With HSE, we obtain for KTlPb2Br6 (space group R3) a volume of 39.2 Å3/atom.
With PET-OMAD-S+D3(BJ) (machine-learned potential), we obtain for InGa2TeSe2 (space group P3m1) (+1% biaxial strain in the (0001) plane) a volume of 26.3 Å3/atom.
With PET-OMat-S (machine-learned potential), we obtain for CaTaNO2 (space group I4/mcm) a volume of 12.5 Å3/atom.
Calculations on La2AsSe (space group C2/c) with PET-OMat-S (machine-learned potential) yield a volume of 29.1 Å3/atom.